At the DFT-PBEsol level, a neutral Cu vacancy (VCu) in MgScNiCu in F4̄3m (32-atom cell, from the pure elements) shows a formation enthalpy of 0.67 eV.

At the DFT (LDA) level, neutral antisite Cr on the Hf sublattice (CrHf) in HfZrCr₄ in F4̄3m (24-atom cell, from the pure elements) (remark: doubtful: it includes the strain energy of another functional's geometry) shows a formation enthalpy of 2.18 eV.

According to DFT-HSE06, neutral interstitial H (Hᵢ) in Zr₅TaSi₄ in P4/m (30-atom cell, from the pure elements) (remark: doubtful: it includes the strain energy of another functional's geometry) has a formation enthalpy of -1.04 eV.

According to PET-OMat-S (machine-learned potential), a neutral Nb vacancy (VNb) (site 2 of 3) in Nb₅C₂ in P1̄ (28-atom cell, C-rich) has a formation enthalpy of 2.82 eV.